Simulation summary

InAlP2 (P-4m2) with Mg on 3.12% of the In sites (3.4×10²⁰ cm⁻³), ordered alloy, periodic array of neutral dopants, at the undoped r2SCAN lattice, no spin-orbit coupling
functional: r2SCAN meta-GGA
remark: not checked against measurements
zone-folding-corrected Fermi velocity ratio v_F(doped)/v_F(undoped band): 0.96
unfolded spectral weight at the Fermi wave vector k_F: 91 %
Mg-projected weight of the band at E_F: 0.5 %
projected weight of the undoped band on the atom to be replaced, at the Fermi surface: 0.5 %

Ge-doped AlSb (F-43m, 2.7×10²⁰ cm⁻³, 1.56% of Sb sites substituted), ordered doping with neutral centers, lattice parameters constrained to undoped r2SCAN+rVV10 values, excluding spin-orbit coupling
functional: TASK on r2SCAN geometries
remark: not checked against measurements
zone-folding-corrected Fermi velocity ratio v_F(doped)/v_F(undoped band): 0.98
unfolded spectral weight at the Fermi wave vector k_F: 96 %
Ge-projected weight of the band at E_F: 2.9 %
projected weight of the undoped band on the atom to be replaced, at the Fermi surface: 1.4 %

W-substituted R3m InGaZnO4 (Ga-site fraction 4%, dopant density 4.9×10²⁰ cm⁻³), separate Ga and Zn layers, neutral dopants (periodic supercell), pristine r2SCAN lattice, site symmetry 3m, spin-orbit coupling excluded
functional: TASK on r2SCAN geometries
remark: not checked against measurements; another form is close in energy, and other methods may prefer it
zone-folding-corrected Fermi velocity ratio v_F(doped)/v_F(undoped band): 0.99
unfolded spectral weight at the Fermi wave vector k_F: 99 %
W-projected weight of the band at E_F: 0.4 %
projected weight of the undoped band on the atom to be replaced, at the Fermi surface: 0.8 %

H-substituted Zn2SnO4 (P4122) (1.56% O-site substitution, [H] = 7.7×10²⁰ cm⁻³), periodic array of neutral dopants, site beside 3 Zn and 1 Sn, at the undoped r2SCAN lattice, site symmetry 1, no SOC
functional: LAK on r2SCAN geometries
remark: not checked against measurements
zone-folding-corrected Fermi velocity ratio v_F(doped)/v_F(undoped band): 0.84
unfolded spectral weight at the Fermi wave vector k_F: 86 %
H-projected weight of the band at E_F: 0.6 %
projected weight of the undoped band on the atom to be replaced, at the Fermi surface: 0.8 %

InGaZnO4 (R3m) with Sc on 6.25% of the Zn sites (7.7×10²⁰ cm⁻³), crystal with Ga and Zn in separate layers, periodic array of neutral dopants, at the undoped r2SCAN lattice, no spin-orbit coupling
functional: TASK on r2SCAN geometries
remark: not checked against measurements
zone-folding-corrected Fermi velocity ratio v_F(doped)/v_F(undoped band): 0.99
unfolded spectral weight at the Fermi wave vector k_F: 99 %
Sc-projected weight of the band at E_F: 0.3 %
projected weight of the undoped band on the atom to be replaced, at the Fermi surface: 0.5 %

BP (F-43m) with 6.25% of the P atoms replaced by Si (2.7×10²¹ cm⁻³), periodic neutral impurities, r2SCAN lattice of the undoped host, spin-orbit coupling neglected
functional: TASK on r2SCAN geometries
remark: not checked against measurements
zone-folding-corrected Fermi velocity ratio v_F(doped)/v_F(undoped band): 0.97
unfolded spectral weight at the Fermi wave vector k_F: 83 %
Si-projected weight of the band at E_F: 7.0 %
projected weight of the undoped band on the atom to be replaced, at the Fermi surface: 3.7 %

manganese-doped silicon (Fd-3m) with a substitutional dopant concentration of 7.7×10²⁰ cm⁻³ (1.56 at.%), ordered neutral dopants, r2SCAN lattice parameters of the pristine host, site symmetry -43m, spin-orbit coupling neglected
functional: r2SCAN meta-GGA
remark: not checked against measurements
CB velocity ratio (doped/undoped, corrected for zone folding, at the E_F expected for 1 e⁻ per dopant): 0.94
unfolded conduction band (CB) weight at the Fermi level for an electron density equal to the dopant density: 85 %
Mn-projected weight of the conduction band at the E_F expected for one electron per dopant: 12 %
pre-doping CB weight on the replaced atom at E_F for 1 e⁻ per dopant: 1.6 %

MoTe2 (2H polytype, P63/mmc) containing 2.6×10²⁰ S atoms per cm³ on 1% of its Te lattice sites, ordered uncharged dopants in a bulk layered crystal, r2SCAN+rVV10-optimized lattice of the undoped material, spin-orbit effects ignored
functional: r2SCAN on r2SCAN+rVV10 geometries
remark: not checked against measurements
CB velocity ratio (doped/undoped, corrected for zone folding, at the E_F expected for 1 e⁻ per dopant): 0.98
unfolded conduction band (CB) weight at the Fermi level for an electron density equal to the dopant density: 99 %
S-projected weight of the conduction band at the E_F expected for one electron per dopant: 0.1 %
pre-doping CB weight on the replaced atom at E_F for 1 e⁻ per dopant: 0.2 %

tellurium-doped Si3Ge (P-4m2) containing 3.8×10²⁰ cm⁻³ of substitutional Te_Ge (3.12% of that sublattice), ordered alloy, periodically repeated neutral dopants, lattice constants fixed at the undoped r2SCAN values, no SOC
functional: r2SCAN meta-GGA
remark: not checked against measurements; the mass is rough, as the band is strongly mixed
zone-folding-corrected Fermi velocity ratio v_F(doped)/v_F(undoped band): 0.97

Cd-doped AlAs (F-43m, 3.4×10²⁰ cm⁻³, 1.56% of Al sites substituted), periodic neutral impurities, r2SCAN lattice of the undoped host, spin-orbit coupling neglected
functional: LAK on r2SCAN geometries
remark: not checked against measurements; its carriers are neither clearly free nor bound
valence-band velocity renormalisation factor relative to the pristine band, unfolded, at one hole per dopant: 0.79
spectral weight remaining in the unfolded VB where the Fermi level would lie for one hole per dopant: 58 %
Cd orbital weight in the valence band at E_F for one hole per dopant: 7.0 %
replaced-atom fraction of the undoped host valence band at the level that one hole per dopant would reach: 0.3 %

hexagonal GaN (P63mc) with As substituting for 6.25% of the N atoms (2.7×10²¹ cm⁻³), periodic neutral impurities, r2SCAN lattice of the undoped host, spin-orbit coupling neglected
functional: HSE06 on r2SCAN geometries
remark: not checked against measurements
CB velocity ratio (doped/undoped, corrected for zone folding, at the E_F expected for 1 e⁻ per dopant): 0.99
unfolded conduction band (CB) weight at the Fermi level for an electron density equal to the dopant density: 70 %
As-projected weight of the conduction band at the E_F expected for one electron per dopant: 0.5 %
pre-doping CB weight on the replaced atom at E_F for 1 e⁻ per dopant: 4.1 %

MgZnO2 (Pmc21) with Al on 12.5% of the Zn sites (2.6×10²¹ cm⁻³), ordered alloy, periodic array of neutral dopants, at the undoped r2SCAN lattice, no spin-orbit coupling
functional: r2SCAN meta-GGA
remark: not checked against measurements
zone-folding-corrected Fermi velocity ratio v_F(doped)/v_F(undoped band): 0.99
unfolded spectral weight at the Fermi wave vector k_F: 97 %
Al-projected weight of the band at E_F: 1.5 %
projected weight of the undoped band on the atom to be replaced, at the Fermi surface: 3.9 %